Relaxed structures from a DFT study of interstitial H near the interface of HfO2/SiO2 on Si(110)

They can include metastable forms and reference structures, such as a clean host or a free molecule. Learned potentials proposed many of the starting structures, and made any amorphous part.

A periodic cell (H5Hf34O130Si122, net moment 1 μB), relaxed in HSE06:
291
Lattice="10.8885 0 0 0 11.549 0 -0.6497 0.8591 35.8661" pbc="T T T"
Si 2.417 5.849 0.171
Si 6.737 7.966 0.248
Si 2.562 9.854 0.235
Si 8.039 5.989 0.281
Si 1.191 7.902 0.32
Si 7.925 10.031 0.33
Si 6.781 3.954 0.351
Si 6.521 0.373 0.512
Si 8.125 2.043 0.515
Si 2.607 2.128 0.467
Si 1.131 3.934 0.533
Si 1.252 0.218 0.557
Si 3.949 5.956 2.071
Si 5.329 7.898 2.163
Si 3.913 9.79 2.191
Si 5.371 4.059 2.268
Si 9.358 5.97 2.268
Si 10.74 7.908 2.281
Si 9.349 9.846 2.261
Si 5.202 0.196 2.384
Si 10.785 0.163 2.446
Si 9.46 2.092 2.412
Si 3.955 2.169 2.369
Si 10.717 4.048 2.437
Si 2.618 5.98 4.098
Si 6.639 7.882 4.138
Si 2.59 9.784 4.15
Si 6.663 0.178 4.22
Si 8.005 2.113 4.244
Si 6.679 4.063 4.216
Si 8.028 5.984 4.196
Si 1.213 7.882 4.198
Si 8.013 9.799 4.199
Si 1.272 0.175 4.294
Si 2.567 2.146 4.255
Si 1.241 4.08 4.286
Si 5.301 0.193 6.12
Si 10.742 0.186 6.147
Si 3.954 2.128 6.144
Si 5.307 4.053 6.124
Si 3.934 5.968 6.08
Si 9.395 5.968 6.111
Si 5.303 7.877 6.067
Si 10.761 7.883 6.136
Si 3.961 9.803 6.059
Si 9.384 9.802 6.128
Si 9.401 2.13 6.152
Si 10.76 4.058 6.191
Si 6.688 0.217 8.012
Si 2.589 5.953 8.047
Si 8.034 5.957 8.013
Si 6.669 7.857 7.97
Si 2.587 9.812 7.96
Si 8.002 9.8 8.045
Si 1.241 11.736 8.021
Si 2.585 2.123 8.059
Si 8.047 2.135 8.08
Si 1.22 4.04 8.128
Si 6.657 4.041 8.05
Si 1.243 7.89 8.051
Si 4.106 9.815 9.728
Si 9.43 5.989 9.898
Si 5.314 7.833 9.869
Si -0.169 11.701 9.872
Si 5.332 11.785 9.907
Si 3.892 2.123 10.01
Si 9.42 2.102 10.015
Si 5.3 4.021 9.983
Si 3.914 5.93 10.013
Si -0.121 7.916 9.965
Si 9.357 9.803 9.973
Si -0.153 4.06 10.062
H 3.297 9.815 11.083
Si 6.697 7.877 11.741
Si 6.839 4.015 11.775
Si 8.073 5.989 11.774
Si 6.661 11.741 11.825
Si 1.075 11.76 11.805
Si 2.37 2.164 11.853
Si 1.178 7.815 11.93
Si 8.04 9.808 11.941
Si 8.078 2.047 11.961
Si 2.553 5.937 11.989
Si 1.026 4.066 12.12
Si 2.179 9.83 12.502
Si 5.379 4.087 13.523
Si 5.129 0.413 13.563
Si 3.838 2.338 13.596
Si 5.377 7.996 13.642
Si -0.211 11.766 13.718
Si 4.083 5.991 13.795
Si 9.198 5.958 13.813
Si -0.15 7.721 13.824
Si 4.082 9.903 13.839
Si 9.493 9.688 13.867
Si 9.141 1.918 14.115
Si 10.406 3.983 14.127
O 1.122 0.504 14.701
H 5.902 0.669 14.779
H 8.17 6.098 14.881
O 6.423 8.339 14.863
O 3.302 2.777 15.124
O 5.641 3.948 15.191
O 0.785 7.681 15.213
O 3.523 5.469 15.287
O 8.749 9.37 15.312
O 8.185 1.516 15.424
O 4.108 9.685 15.482
O 0.216 4.224 15.63
Si 4.119 4.025 15.842
Si 7.248 9.245 15.909
O 6.823 10.804 16.099
O 0.478 10.107 16.201
Si 1.232 11.533 16.21
Si 0.936 8.596 16.526
Si 7.575 0.596 16.637
O 2.705 11.345 16.823
Si 3.47 9.921 16.916
O 2.433 8.683 17.134
O 0.458 0.987 17.152
Si -0.157 4.49 17.168
O 9.375 5.368 17.343
O 7.104 8.5 17.323
O 4.045 3.914 17.431
O 6.488 1.413 17.545
O -0.039 8.108 17.691
O 8.74 11.662 17.656
O 10.415 3.138 17.983
O 1.019 5.256 17.976
O 4.481 9.981 18.173
Si 0.448 1.912 18.439
O 7.033 5.899 18.632
Si 8.623 5.769 18.692
O 1.91 2.305 19.022
Si 6.488 1.809 19.122
O 8.964 7.352 19.115
Hf 6.824 7.95 19.163
Si 10.461 8.028 19.229
O 7.287 3.171 19.346
Hf 3.629 3.728 19.347
Hf 9.085 11.155 19.511
Si 1.212 5.547 19.58
O -0.164 1.067 19.712
O 4.75 7.928 19.675
Si 4.192 9.498 19.706
O 4.986 2.071 19.765
O 2.796 5.573 19.81
O 7.671 9.637 19.881
O 7.23 0.622 19.991
O 0.554 6.989 19.968
O 10.339 9.456 19.982
O 8.972 5.011 20.078
O 2.695 9.81 20.164
O 0.54 4.376 20.459
O 4.996 4.808 20.494
Hf 6.973 4.569 20.714
O 5.189 10.12 20.81
O 6.684 6.741 21.006
Hf 1.593 1.48 21.091
O 2.982 2.967 21.136
Hf 4.482 6.663 21.432
O 9.007 11.292 21.547
Hf 6.89 10.767 21.625
O 3.154 12.049 21.823
Hf 10.076 4.674 21.919
Hf 4.573 2.121 21.986
O 3.084 7.985 22.043
O 0.704 11.217 22.008
O 6.367 3.087 22.063
O 9.531 7.461 22.097
Hf 9.976 9.447 22.244
Hf 2.468 10.015 22.172
O 8.058 5.043 22.509
O 7.785 9.217 22.609
O 5.646 12.031 22.639
O 9.426 2.898 22.702
O 0.993 2.184 22.835
O 3.389 5.59 22.793
Hf 7.723 7.131 22.809
O 0.506 5.563 22.976
O 0.932 8.792 22.955
O 5.598 7.404 23.108
Hf 10.12 0.897 23.247
Hf 1.769 6.985 23.454
O 3.742 2.911 23.727
Hf 7.556 2.919 23.752
O 3.767 10.031 23.786
O 8.215 0.993 23.891
O 9.782 10.511 23.904
O 5.968 4.694 24.456
Hf 4.003 4.856 24.535
Hf 4.867 8.499 24.627
O 6.269 10.135 24.627
Hf 4.952 11.689 24.583
Hf 1.898 2.316 24.743
O 8.325 6.715 24.749
O 6.037 1.884 24.813
O 3.326 7.116 24.835
O 0.185 1.17 25.015
O 3.117 0.794 25.261
O 2.079 4.295 25.272
O 0.683 6.809 25.358
Hf 8.263 10.543 25.414
O 7.939 3.528 25.65
Hf 7.138 5.452 26.016
O 5.856 7.094 26.003
O 9.664 9.194 25.988
Hf 9.789 7.324 26.113
O 8.892 12.025 26.476
O 4.497 9.234 26.599
O 5.234 11.811 26.639
O 3.889 5.422 26.659
Hf 6.437 2.354 26.751
Hf 1.746 5.69 26.81
O 1.596 2.066 26.889
O 7.349 9.871 27.085
Hf -0.103 12.084 27.051
O 4.405 2.572 27.215
O 8.576 6.141 27.328
Hf 3.242 0.814 27.414
O 6.226 4.281 27.416
O 1.73 10.847 27.375
Hf 4.453 7.344 27.466
O 0.139 4.684 27.574
O 2.441 7.553 27.606
Hf 5.7 10.217 27.92
O -0.126 7.422 27.975
Hf 1.115 9.049 28.267
Hf 4.393 4.198 28.429
O 6.833 1.62 28.511
O -0.427 1.771 28.483
O 2.453 4.569 28.477
O -0.499 10.462 28.479
Hf 1.034 3.059 28.704
O 5.335 8.513 28.941
Hf 9.766 5.686 28.981
O 4.899 6.074 29.037
O 4.28 11.448 29.016
O 2.631 1.848 29.268
O 8.255 4.634 29.735
O 8.059 11.301 29.69
Si 9.527 10.657 29.847
Si 7.317 1.162 29.968
O 0.19 4.356 30.135
O 1.749 8.964 30.068
O 4.686 3.307 30.322
O 9.251 9.193 30.369
Hf 4.106 1.153 30.588
O 8.335 2.205 30.633
O 9.728 6.757 30.644
Hf 5.361 7.236 30.64
O 6.03 0.916 30.902
O -0.441 11.503 30.864
O 7.223 7.588 31.03
Si 8.175 3.753 31.076
Si 8.786 7.92 31.214
O 3.993 8.407 31.385
Si 2.4 8.494 31.488
O 0.435 2.329 31.636
Si 0.055 3.91 31.703
Si 5.199 4.058 31.718
O 4.844 5.605 31.711
O 6.794 3.913 31.887
O 1.804 7.047 31.902
Si -0.205 0.91 32.124
O 9.395 4.091 32.112
O 3.304 11.778 32.117
O 1.987 9.521 32.649
O 1.112 4.667 32.658
O 4.436 3.114 32.817
O 8.988 8.325 32.767
O 9.301 1.114 32.928
Si 2.289 11.03 33.126
O 0.879 11.804 33.106
Si 1.304 6.202 33.172
O -0.161 6.629 33.667
Si 9.592 7.673 34.089
Si 4.376 3.06 34.445
Si 8.983 1.15 34.502
O 2.29 6.414 34.462
O 2.76 10.93 34.685
O 8.167 2.49 34.921
O 2.836 3.063 34.931
O 8.443 6.868 34.887
H 5.192 8.796 34.919
O 8.199 11.33 34.894
O 5.062 1.693 34.992
O 5.136 4.407 34.952
O -0.623 8.824 35.006
O -0.491 1.25 35.234
H -0.462 4.618 35.261

A periodic cell (H5Hf34O130Si122, net moment 1 μB), relaxed in HSE06:
291
Lattice="10.8885 0 0 0 11.549 0 -0.6497 0.8591 35.8661" pbc="T T T"
Si 2.415 5.849 0.186
Si 8.037 5.992 0.304
Si 1.191 7.903 0.331
Si 6.731 7.968 0.276
Si 2.563 9.855 0.257
Si 7.92 10.034 0.345
Si 6.782 3.955 0.369
Si 6.517 0.377 0.53
Si 8.126 2.043 0.533
Si 2.607 2.131 0.479
Si 1.252 0.219 0.573
Si 1.128 3.936 0.557
Si 3.946 5.955 2.091
Si 5.325 7.899 2.195
Si 3.909 9.792 2.229
Si 5.372 4.059 2.286
Si 9.358 5.973 2.29
Si 10.74 7.911 2.294
Si 9.347 9.848 2.274
Si 5.201 0.199 2.408
Si 9.457 2.091 2.434
Si 3.951 2.171 2.385
Si 10.785 0.163 2.463
Si 10.713 4.049 2.462
Si 2.611 5.976 4.118
Si 6.661 0.176 4.247
Si 6.681 4.064 4.235
Si 8.029 5.987 4.222
Si 1.214 7.883 4.212
Si 6.638 7.885 4.171
Si 2.589 9.787 4.203
Si 8.015 9.8 4.216
Si 1.267 0.177 4.315
Si 2.56 2.149 4.27
Si 8.004 2.111 4.271
Si 1.227 4.08 4.32
Si 5.299 0.191 6.15
Si 5.302 4.052 6.136
Si 3.93 5.968 6.098
Si 9.386 5.979 6.147
Si 5.292 7.881 6.098
Si 3.953 9.806 6.132
Si 9.389 9.797 6.142
Si 10.747 0.186 6.174
Si 3.951 2.126 6.153
Si 9.392 2.121 6.187
Si 10.748 4.058 6.237
Si 10.767 7.883 6.15
Si 1.251 0.195 8.048
Si 8.004 5.978 8.039
Si 6.617 7.874 8.027
Si 7.995 9.782 8.049
Si 2.615 2.124 8.085
Si 8.028 2.121 8.114
Si 6.664 4.044 8.053
Si 2.592 5.959 8.067
Si 1.243 7.898 8.068
Si 2.598 9.817 8.068
Si 6.675 11.73 8.05
Si 1.234 4.043 8.165
Si 9.417 5.992 9.906
Si 10.699 11.709 9.872
Si 4.006 2.088 9.986
Si 9.43 2.121 10.029
Si 5.344 4.021 9.995
Si 3.924 5.909 10.032
Si -0.14 7.913 9.964
Si 5.254 7.867 9.951
Si 3.924 9.81 10.031
Si 9.347 9.808 9.969
Si 5.333 11.703 9.966
Si -0.144 4.081 10.1
H 1.436 2.395 10.316
Si 2.26 2.134 11.639
Si 6.867 4.023 11.802
Si 8.093 6 11.8
Si 6.705 7.876 11.778
Si 1.103 11.654 11.763
Si 1.233 7.846 11.872
Si 8.04 9.816 11.943
Si 6.678 11.762 11.871
Si 8.111 2.054 11.98
Si 2.55 5.935 11.992
Si 2.521 9.803 11.966
Si 1.002 4.115 12.201
Si 5.077 0.47 13.55
Si 3.757 2.407 13.486
Si 5.345 4.126 13.489
Si 5.385 8.027 13.671
Si 4.085 9.931 13.738
Si -0.143 11.708 13.707
Si 4.068 6.04 13.796
Si 9.266 6.008 13.812
Si -0.079 7.782 13.788
Si 9.487 9.686 13.847
Si 9.216 1.905 14.106
Si 10.422 4.005 14.173
O 1.222 11.867 14.671
H 5.706 0.808 14.839
H 8.264 6.23 14.891
O 3.203 2.827 15.015
O 6.35 8.335 14.961
O 5.571 3.913 15.154
O 0.836 7.796 15.187
O 3.5 5.499 15.277
O 8.74 9.337 15.282
O 8.231 1.495 15.39
O 3.853 9.73 15.367
O 0.23 4.227 15.673
Si 4.048 4.026 15.794
Si 7.256 9.254 15.921
O 6.823 10.82 16.041
Si 1.236 11.536 16.238
O 0.423 10.146 16.372
Si 7.598 0.594 16.603
Si 0.921 8.62 16.564
Si 3.434 9.924 16.891
O 2.678 11.358 16.929
O 0.477 1.14 17.012
Si -0.16 4.498 17.203
O 2.416 8.685 17.178
O 9.374 5.38 17.348
O 3.977 3.877 17.381
O 7.161 8.549 17.355
O 6.522 1.421 17.513
O 8.755 11.636 17.621
O -0.046 8.025 17.682
O 10.391 3.161 18.037
O 1.025 5.255 18.001
O 4.51 9.94 18.098
Si 0.455 1.926 18.396
O 7.034 5.909 18.625
Si 8.621 5.769 18.7
O 1.911 2.312 19
Si 6.507 1.811 19.094
O 8.97 7.343 19.143
Hf 6.84 7.954 19.173
Si 10.472 8.008 19.231
O 7.292 3.179 19.327
Hf 3.636 3.714 19.319
Hf 9.103 11.138 19.48
O -0.127 1.012 19.634
Si 1.227 5.544 19.601
O 4.998 2.066 19.73
O 4.762 7.924 19.659
Si 4.218 9.501 19.652
O 2.813 5.568 19.817
O 7.709 9.631 19.889
O 7.255 0.625 19.959
O 0.569 6.986 19.99
O 10.366 9.447 19.96
O 8.973 5.002 20.081
O 2.728 9.816 20.131
O 0.552 4.375 20.479
O 5.003 4.793 20.474
Hf 6.975 4.561 20.713
O 5.232 10.139 20.73
O 6.683 6.731 21.004
Hf 1.598 1.466 21.061
O 2.989 2.954 21.106
Hf 4.475 6.651 21.407
O 9.025 11.296 21.522
Hf 6.909 10.776 21.602
O 3.161 12.04 21.791
Hf 10.075 4.679 21.924
Hf 4.576 2.112 21.965
O 3.079 7.975 22.017
O 0.711 11.207 21.981
O 6.373 3.074 22.052
O 9.527 7.458 22.093
Hf 2.474 10.005 22.14
Hf 9.98 9.443 22.227
O 8.054 5.039 22.512
O 7.783 9.222 22.6
O 5.645 12.02 22.621
O 9.434 2.898 22.701
O 1.002 2.166 22.812
O 3.39 5.585 22.782
Hf 7.718 7.132 22.807
O 0.936 8.789 22.937
O 0.504 5.563 22.985
O 5.592 7.403 23.095
Hf 10.126 0.891 23.232
Hf 1.771 6.985 23.445
O 3.746 2.9 23.705
Hf 7.559 2.914 23.745
O 3.77 10.024 23.758
O 8.216 0.985 23.866
O 9.787 10.507 23.886
O 5.967 4.684 24.45
Hf 4.003 4.848 24.522
Hf 4.867 8.495 24.616
O 6.266 10.13 24.624
Hf 4.953 11.684 24.569
Hf 1.899 2.305 24.727
O 8.323 6.712 24.745
O 6.042 1.873 24.804
O 3.324 7.111 24.825
O 0.187 1.165 25.002
O 3.118 0.787 25.248
O 2.084 4.284 25.26
O 0.685 6.807 25.357
Hf 8.263 10.536 25.401
O 7.939 3.521 25.643
Hf 7.137 5.446 26.011
O 5.855 7.088 25.993
O 9.663 9.19 25.975
Hf 9.79 7.32 26.111
O 8.895 12.019 26.458
O 3.89 5.414 26.649
O 4.492 9.228 26.589
O 5.23 11.805 26.629
Hf 6.435 2.346 26.744
Hf 1.751 5.68 26.799
O 1.595 2.059 26.879
Hf -0.103 12.078 27.043
O 7.348 9.871 27.076
O 4.405 2.565 27.211
O 8.577 6.133 27.323
Hf 3.24 0.807 27.406
O 6.227 4.273 27.411
O 1.728 10.84 27.369
Hf 4.451 7.338 27.457
O 0.141 4.685 27.57
O 2.438 7.543 27.603
Hf 5.697 10.212 27.909
O -0.137 7.428 27.976
Hf 1.114 9.043 28.27
Hf 4.395 4.191 28.427
O 6.836 1.609 28.502
O -0.429 1.768 28.472
O 2.455 4.56 28.468
O -0.497 10.461 28.482
Hf 1.033 3.054 28.697
O 5.333 8.508 28.931
Hf 9.765 5.683 28.979
O 4.899 6.069 29.028
O 4.277 11.441 29.009
O 2.626 1.84 29.261
O 8.256 4.627 29.73
O 8.061 11.294 29.69
Si 9.531 10.656 29.852
Si 7.317 1.154 29.963
O 0.192 4.349 30.131
O 1.746 8.959 30.072
O 4.677 3.3 30.325
O 9.264 9.193 30.383
Hf 4.101 1.144 30.584
O 8.332 2.199 30.629
O 9.724 6.752 30.643
Hf 5.362 7.233 30.633
O 6.026 0.91 30.892
O -0.443 11.509 30.868
O 7.223 7.593 31.022
Si 8.174 3.747 31.071
Si 8.787 7.917 31.218
O 3.993 8.4 31.379
Si 2.4 8.492 31.494
O 0.435 2.328 31.644
Si 0.055 3.908 31.703
Si 5.196 4.054 31.72
O 4.846 5.602 31.703
O 6.792 3.907 31.88
O 1.8 7.05 31.916
Si -0.205 0.91 32.133
O 9.393 4.088 32.107
O 3.305 11.783 32.126
O 1.108 4.668 32.658
O 1.999 9.523 32.656
O 4.438 3.121 32.831
O 8.982 8.313 32.774
O 9.301 1.114 32.941
Si 2.293 11.032 33.139
O 0.879 11.8 33.112
Si 1.298 6.2 33.183
O -0.169 6.621 33.678
Si 9.589 7.671 34.101
Si 8.983 1.147 34.516
Si 4.375 3.067 34.459
O 2.282 6.409 34.475
O 2.757 10.932 34.7
O 8.172 2.489 34.941
O 2.835 3.072 34.942
O 8.44 6.877 34.908
O 8.193 11.33 34.906
O 5.058 1.7 35.011
O 5.138 4.413 34.967
O -0.616 8.825 35.008
H 5.181 8.794 34.951
O -0.49 1.238 35.246
H -0.469 4.621 35.288

A periodic cell (H5Hf34O130Si122, charge -1), relaxed in HSE06:
291
Lattice="10.8885 0 0 0 11.549 0 -0.6497 0.8591 35.8661" pbc="T T T"
Si 2.401 5.852 0.193
Si 8.024 5.992 0.304
Si 1.175 7.904 0.334
Si 6.718 7.969 0.278
Si 2.55 9.856 0.257
Si 6.765 3.955 0.368
Si 7.91 10.034 0.351
Si 6.505 0.376 0.533
Si 8.112 2.044 0.531
Si 2.594 2.13 0.482
Si 1.237 0.22 0.569
Si 1.116 3.935 0.554
Si 3.93 5.959 2.092
Si 5.309 7.902 2.195
Si 3.892 9.794 2.221
Si 5.351 4.06 2.282
Si 9.344 5.972 2.288
Si 10.724 7.912 2.295
Si 9.332 9.85 2.279
Si 5.186 0.2 2.408
Si 9.441 2.093 2.43
Si 3.933 2.171 2.39
Si 10.772 0.165 2.458
Si 10.701 4.049 2.457
Si 2.597 5.982 4.122
Si 6.658 4.065 4.231
Si 8.008 5.984 4.214
Si 1.195 7.886 4.214
Si 6.622 7.883 4.171
Si 2.573 9.791 4.191
Si 7.995 9.799 4.219
Si 1.247 0.179 4.316
Si 6.642 0.178 4.252
Si 2.545 2.15 4.28
Si 7.982 2.115 4.263
Si 1.214 4.085 4.315
Si 5.29 4.056 6.143
Si 3.921 5.973 6.101
Si 9.352 5.981 6.145
Si 5.295 7.88 6.108
Si 10.735 7.88 6.147
Si 3.945 9.792 6.107
Si 9.365 9.804 6.146
Si 5.282 0.189 6.158
Si 10.717 0.195 6.17
Si 3.938 2.13 6.167
Si 9.373 2.134 6.173
Si 10.728 4.069 6.224
Si 7.977 5.998 8.049
Si 1.229 7.874 8.045
Si 2.56 9.791 8
Si 1.235 11.724 8.031
Si 6.668 0.204 8.057
Si 2.58 2.109 8.084
Si 8.011 2.14 8.098
Si 1.226 4.036 8.139
Si 6.64 4.058 8.072
Si 2.59 5.95 8.076
Si 6.58 7.895 8.073
Si 7.978 9.791 8.06
Si 9.419 5.993 9.901
Si 5.141 8.034 9.948
Si 10.705 11.713 9.865
Si 5.332 0.246 9.974
Si 3.909 2.131 10.024
Si 9.415 2.112 10.01
Si 5.289 4.048 10.002
Si 3.947 5.984 10.027
Si -0.128 7.912 9.965
Si 9.355 9.808 9.971
Si 3.704 10.118 10.029
H 2.732 11.496 10.008
Si -0.157 4.066 10.063
Si 6.671 7.887 11.722
Si 1.147 11.716 11.737
Si 2.376 2.158 11.847
Si 6.856 4.029 11.784
Si 8.071 6.013 11.779
Si 1.237 7.836 11.89
Si 8.031 9.806 11.93
Si 6.703 11.773 11.855
Si 8.119 2.072 11.977
Si 2.556 5.925 11.971
Si 2.48 9.808 12.042
Si 1.04 4.06 12.117
Si 5.385 4.095 13.52
Si 5.154 0.422 13.581
Si 3.845 2.341 13.59
Si 5.396 7.998 13.65
Si 4.099 9.903 13.742
Si -0.144 11.717 13.67
Si 4.08 5.998 13.782
Si 9.256 5.984 13.787
Si -0.098 7.764 13.78
Si 9.489 9.686 13.825
Si 9.222 1.899 14.104
Si 10.438 3.99 14.126
O 1.21 11.866 14.666
H 5.86 0.668 14.842
H 8.267 6.171 14.886
O 6.365 8.322 14.945
O 3.311 2.776 15.13
O 5.648 3.96 15.196
O 0.81 7.777 15.192
O 3.521 5.476 15.284
O 8.751 9.341 15.277
O 8.239 1.486 15.404
O 3.91 9.709 15.387
O 0.239 4.234 15.646
Si 4.122 4.034 15.826
Si 7.271 9.227 15.91
O 6.847 10.785 16.117
Si 1.237 11.523 16.224
O 0.42 10.138 16.376
Si 7.609 0.587 16.611
Si 0.916 8.611 16.554
Si 3.44 9.907 16.885
O 2.679 11.338 16.917
O 0.491 1.121 17.026
Si -0.138 4.496 17.176
O 2.413 8.673 17.17
O 7.177 8.495 17.341
O 4.054 3.928 17.425
O 9.396 5.378 17.356
O 6.528 1.414 17.525
O 8.773 11.659 17.645
O -0.045 8.024 17.689
O 10.416 3.163 18.024
O 1.045 5.246 17.997
O 4.505 9.926 18.109
Si 0.469 1.923 18.393
O 7.048 5.883 18.647
Si 8.638 5.755 18.705
O 1.926 2.31 19.005
Si 6.512 1.802 19.1
O 8.974 7.331 19.156
Hf 6.848 7.941 19.157
Si 10.476 8.001 19.233
O 7.303 3.164 19.346
Hf 3.643 3.716 19.323
Hf 9.114 11.138 19.485
O -0.116 1.022 19.645
Si 1.234 5.538 19.596
O 5.005 2.06 19.746
O 4.767 7.911 19.666
Si 4.213 9.485 19.654
O 2.819 5.57 19.832
O 7.704 9.626 19.881
O 7.256 0.616 19.971
O 0.57 6.976 19.993
O 10.365 9.438 19.972
O 8.986 4.991 20.09
O 2.723 9.796 20.137
O 0.564 4.367 20.48
O 5.007 4.783 20.495
Hf 6.984 4.557 20.715
O 5.218 10.127 20.742
O 6.685 6.722 21.012
Hf 1.605 1.468 21.061
O 2.993 2.949 21.123
Hf 4.479 6.642 21.405
O 9.027 11.289 21.531
Hf 6.905 10.762 21.591
O 3.164 12.033 21.791
Hf 10.084 4.664 21.922
Hf 4.584 2.103 21.962
O 3.085 7.968 22.029
O 0.715 11.203 21.987
O 6.379 3.068 22.061
O 9.532 7.453 22.104
Hf 2.476 10 22.139
Hf 9.98 9.436 22.229
O 8.063 5.03 22.517
O 7.783 9.214 22.6
O 5.65 12.01 22.624
O 9.436 2.884 22.701
O 1.003 2.161 22.817
O 3.389 5.58 22.79
Hf 7.72 7.124 22.805
O 0.938 8.784 22.94
O 0.506 5.556 22.987
O 5.595 7.396 23.103
Hf 10.129 0.88 23.229
Hf 1.774 6.98 23.445
O 3.748 2.892 23.713
Hf 7.565 2.904 23.747
O 3.771 10.02 23.762
O 8.223 0.978 23.881
O 9.79 10.498 23.892
O 5.965 4.681 24.454
Hf 4.001 4.835 24.522
Hf 4.864 8.489 24.615
O 6.265 10.124 24.629
Hf 4.952 11.677 24.568
Hf 1.9 2.297 24.727
O 8.319 6.706 24.749
O 6.044 1.866 24.805
O 3.32 7.111 24.833
O 0.188 1.155 25.003
O 3.116 0.778 25.251
O 2.079 4.276 25.262
O 0.68 6.8 25.359
Hf 8.263 10.535 25.398
O 7.936 3.516 25.647
Hf 7.133 5.442 26.012
O 5.852 7.084 25.998
O 9.658 9.184 25.979
Hf 9.785 7.314 26.111
O 8.894 12.013 26.464
O 3.885 5.409 26.65
O 4.489 9.225 26.59
O 5.228 11.802 26.63
Hf 6.43 2.343 26.744
Hf 1.746 5.674 26.797
O 1.592 2.054 26.881
Hf -0.104 12.074 27.043
O 7.345 9.869 27.075
O 4.399 2.562 27.21
O 8.572 6.128 27.324
Hf 3.238 0.802 27.407
O 6.222 4.27 27.412
O 1.724 10.835 27.37
Hf 4.444 7.335 27.456
O 0.137 4.68 27.57
O 2.431 7.538 27.603
Hf 5.694 10.208 27.91
O -0.143 7.423 27.978
Hf 1.106 9.038 28.269
Hf 4.39 4.187 28.428
O 6.829 1.608 28.502
O -0.434 1.767 28.471
O 2.451 4.555 28.469
O -0.503 10.458 28.48
Hf 1.028 3.05 28.701
O 5.328 8.503 28.93
Hf 9.76 5.678 28.981
O 4.892 6.066 29.027
O 4.274 11.438 29.009
O 2.62 1.834 29.263
O 8.248 4.622 29.728
O 8.049 11.289 29.684
Si 9.52 10.651 29.848
Si 7.308 1.151 29.962
O 0.184 4.347 30.131
O 1.736 8.952 30.069
O 4.671 3.296 30.323
O 9.249 9.186 30.37
Hf 4.094 1.141 30.589
O 8.325 2.196 30.625
O 9.713 6.749 30.64
Hf 5.352 7.227 30.634
O 6.019 0.905 30.893
O -0.459 11.505 30.864
O 7.214 7.587 31.019
Si 8.165 3.743 31.07
Si 8.777 7.915 31.217
O 3.981 8.395 31.375
Si 2.388 8.484 31.493
O 0.421 2.324 31.636
Si 0.046 3.905 31.704
Si 5.186 4.047 31.723
O 4.837 5.596 31.7
O 6.783 3.902 31.876
O 1.789 7.042 31.911
Si -0.222 0.906 32.133
O 9.383 4.086 32.104
O 3.294 11.772 32.119
O 1.985 9.519 32.649
O 1.1 4.665 32.656
O 4.425 3.111 32.826
O 8.972 8.318 32.768
O 9.285 1.111 32.936
Si 2.281 11.027 33.138
O 0.869 11.796 33.1
Si 1.282 6.199 33.185
O -0.192 6.617 33.656
Si 9.574 7.671 34.099
Si 8.97 1.148 34.517
Si 4.365 3.062 34.461
O 2.263 6.416 34.472
O 2.744 10.928 34.694
O 8.158 2.49 34.934
O 2.824 3.068 34.94
O 8.42 6.879 34.897
H 5.178 8.796 34.945
O 8.183 11.33 34.905
O 5.05 1.694 35.004
O 5.131 4.41 34.953
O -0.623 8.822 34.998
O -0.494 1.243 35.227
H -0.47 4.624 35.275
